At the r2SCAN meta-GGA level, ScPtAl (space group I4mm) shows a shear modulus μ of 45 GPa and a Young's modulus of elasticity of 121 GPa. At the r2SCAN+rVV10 level, MgCoSb₆ (space group C2/m) shows a mean atomic volume of 26.5 A^3/atom. According to HSE06 hybrid DFT, CaBe₃O₄ (space group P6̄2c) has a formation energy of -2.83 eV atom⁻¹. According to r2SCAN meta-GGA, Pd3InSi4 (space group P-62m) has a formation energy of -0.32 eV atom⁻¹. According to r2SCAN+rVV10, MgRu2Se5 (space group Cmc21) has a magnetic moment of 0.00 μB/atom. According to r2SCAN meta-GGA, the (112̄0) Fr₃(TeO₃)At surface (space group P3) has a specific surface energy of 0.14 J/m². According to r2SCAN meta-GGA, InGeO (space group P21/m) has a computed bandgap of 0.84 eV. At the r2SCAN+rVV10 level, BeGe₂P₂ (space group P3̄m1) shows a mass density of 3.88 g/cm³, a formation energy ΔEcp relative to the most competing phases of 172 meV/atom, a cohesion energy of 3.92 eV atom⁻¹ and a density of states at the Fermi energy of 0.17 per eV per atom.